- tetragonal Pt₂CuIn (P4/mmm, tetragonal): PBEsol (remark: without LO-TO splitting) highest phonon wavenumber at q = 0 (without LO–TO splitting) 198 cm⁻¹